First-principles data

HSE06 run on Al₃GaIn₃P₇ (space group #160) finished: unit-cell parameter a = 3.994 Å, unit-cell edge length c = 68.66 Å, crystal density = 3.738 g/cc, average nearest-neighbor distance ⟨dNN⟩ = 2.409 Å
r²SCAN run on Ga₂Ag₂SSe₃ (space group #1), ordered P1 structure with 50% unlike-atom pairs finished: crystal density = 5.433 g/cc, average nearest-neighbor distance ⟨dNN⟩ = 2.390 Å, unit-cell parameter a = 6.961 Å, b = 7.204 Å, unit-cell edge length c = 8.075 Å